According to DFT-r2SCAN, the H_i defect in strontium monoaluminate (No. 62) has an interstitial hydrogen binding energy of -3.57 eV, a change in cell volume induced by one extra hydrogen atom of 5.7 Å3 and a net cell magnetic moment change ΔM for one added H atom of 1 μB.
At the DFT-r2SCAN level, Na6LiAl3Ge2O12 (No. 10) shows a magnetization M of 0.0 μB per atom.